{"formula": "B2 RuAl", "sg": "Pm-3m", "case": "As substituting for Ru, 12.5% As", "xc": "SCAN", "remark": "doubtful", "electronic density of states near the Fermi level (within about 0.4 eV) [states/eV per atom]": 0.485}
{"formula": "tetragonal BiCuSr", "sg": "P4/nmm", "case": "Ba(Sr) center, dopant: Ba, 25%", "xc": "r²SCAN", "electronic density of states near the Fermi level (within about 0.4 eV) [states/eV per atom]": 0.093}
{"formula": "CaLa2Si2", "sg": "P4/mbm", "xc": "PBEsol", "electronic density of states near the Fermi level (within about 0.4 eV) [states/eV per atom]": 0.615}
{"formula": "NiAs-type CuSn", "sg": "P6_3/mmc", "case": "Pd(Sn) center, dopant: Pd, 12.5%", "xc": "vdW-DF-C09", "electronic density of states near the Fermi level (within about 0.4 eV) [states/eV per atom]": 0.365}
{"formula": "CoPt9Pd2", "sg": "P4/mmm", "case": "Ni substituting for Co, 1 in 4", "xc": "vdW-DF2", "remark": "not the ground state", "electronic density of states near the Fermi level (within about 0.4 eV) [states/eV per atom]": 1.436, "spin polarisation in the vicinity of the Fermi level [%]": -12.37, "maximum local spin moment [Bohr magnetons]": 1.934}
{"formula": "orthorhombic Mo2ZrHf3Si4", "sg": "Amm2", "xc": "r²SCAN+SOC", "electronic density of states near the Fermi level (within about 0.4 eV) [states/eV per atom]": 0.330, "enthalpy of mixing ΔH_mix from the P4/mbm end members Hf2MoSi2 and Zr2MoSi2 [meV atom⁻¹]": 0.765}
{"formula": "marcasite-type RuN2", "case": "Mo(Ru) center, 1 of 8 replaced", "xc": "r²SCAN", "electronic density of states near the Fermi level (within about 0.4 eV) [states/eV per atom]": 0.359}
{"formula": "orthorhombic Al4CuRuW2", "sg": "Pmm2", "xc": "v2-sregTM", "electronic density of states near the Fermi level (within about 0.4 eV) [states/eV per atom]": 0.519}
{"formula": "cubic Ni", "sg": "Fm-3m", "case": "W(Ni) center, dopant: W, 12.5%", "xc": "HSE06", "electronic density of states near the Fermi level (within about 0.4 eV) [states/eV per atom]": 0.618, "spin polarisation in the vicinity of the Fermi level [%]": -25.70, "total spin magnetic moment of the cell [Bohr magnetons]": 2.022, "maximum local spin moment [Bohr magnetons]": 1.141}
{"formula": "monoclinic Zn4Mg", "sg": "C2/m", "case": "In(Zn) center (site 1 of 2), 1 of 24 replaced", "xc": "r²SCAN", "remark": "doubtful", "electronic density of states near the Fermi level (within about 0.4 eV) [states/eV per atom]": 0.282}
{"formula": "tetragonal Mo5W3", "sg": "P4mm", "case": "H(i)× center, 32-atom simulation cell", "xc": "HSE06", "electronic density of states near the Fermi level (within about 0.4 eV) [states/eV per atom]": 0.430}
{"formula": "cubic Co4RhNb", "sg": "F-43m", "case": "Co(Rh)× center, 24-atom simulation cell", "xc": "PBEsol", "electronic density of states near the Fermi level (within about 0.4 eV) [states/eV per atom]": 1.355, "spin polarisation in the vicinity of the Fermi level [%]": -54.88, "total spin magnetic moment of the cell [Bohr magnetons]": 22.71, "maximum local spin moment [Bohr magnetons]": 1.653}
{"formula": "WCo4NiSi9", "sg": "R3m", "xc": "OFR2", "electronic density of states near the Fermi level (within about 0.4 eV) [states/eV per atom]": 0.318}
{"formula": "tetragonal Ni4YSb2", "sg": "P4_2/mnm", "xc": "OFR2", "electronic density of states near the Fermi level (within about 0.4 eV) [states/eV per atom]": 0.798}
{"formula": "hexagonal Ti6CSb2", "sg": "P-62m", "case": "B(C) center, 1 of 6 replaced", "xc": "r²SCAN", "electronic density of states near the Fermi level (within about 0.4 eV) [states/eV per atom]": 0.823}
{"formula": "β1-Cu3Al", "sg": "Fm-3m", "case": "Mn substituting for Al, 1 in 8", "xc": "PBEsol", "electronic density of states near the Fermi level (within about 0.4 eV) [states/eV per atom]": 0.310, "spin polarisation in the vicinity of the Fermi level [%]": -12.45, "total spin magnetic moment of the cell [Bohr magnetons]": 3.963, "maximum local spin moment [Bohr magnetons]": 3.652}
{"formula": "RuCoNiAl3", "sg": "P4mm", "case": "Si substituting for Al (next to 6 Al, 4 Co and 4 Ni), 1 in 12", "xc": "GAM", "electronic density of states near the Fermi level (within about 0.4 eV) [states/eV per atom]": 0.472, "spin polarisation in the vicinity of the Fermi level [%]": 1.42, "total spin magnetic moment of the cell [Bohr magnetons]": 1.105, "maximum local spin moment [Bohr magnetons]": 0.389}
{"formula": "monoclinic Ni3CoRh8Mo4", "sg": "Cm", "xc": "r²SCAN", "electronic density of states near the Fermi level (within about 0.4 eV) [states/eV per atom]": 0.803, "spin polarisation in the vicinity of the Fermi level [%]": -4.11, "maximum local spin moment [Bohr magnetons]": 1.673, "enthalpy of mixing ΔH_mix from the Amm2 end members MoRh2Co and MoRh2Ni [meV atom⁻¹]": 2.168}
{"formula": "tetragonal MnLaNP", "sg": "P4/nmm", "xc": "r²SCAN", "electronic density of states near the Fermi level (within about 0.4 eV) [states/eV per atom]": 0.186, "spin polarisation in the vicinity of the Fermi level [%]": 12.03, "maximum local spin moment [Bohr magnetons]": 1.969}
{"formula": "tetragonal GaAu2MgBa", "sg": "I-4m2", "xc": "HSE06", "electronic density of states near the Fermi level (within about 0.4 eV) [states/eV per atom]": 0.447}
{"formula": "orthorhombic V3NbTa4C8", "sg": "Pmm2", "case": "P(C) center (site 4 of 6), 1 of 16 replaced", "xc": "rMS-RPBEl", "electronic density of states near the Fermi level (within about 0.4 eV) [states/eV per atom]": 0.397}
{"formula": "hexagonal NiBa2Si3", "sg": "P-62m", "case": "Sb(Si) center (site 1 of 2), 1 of 18 replaced", "xc": "r²SCAN+SOC", "electronic density of states near the Fermi level (within about 0.4 eV) [states/eV per atom]": 0.343}
{"formula": "orthorhombic Au2Y7Te2", "sg": "Imm2", "case": "Ag(Au) center, 1 of 6 replaced", "xc": "PBEsol", "electronic density of states near the Fermi level (within about 0.4 eV) [states/eV per atom]": 0.977}
{"formula": "rhombohedral SnRh2RuSc4", "sg": "R-3m", "xc": "HSE06", "electronic density of states near the Fermi level (within about 0.4 eV) [states/eV per atom]": 0.356}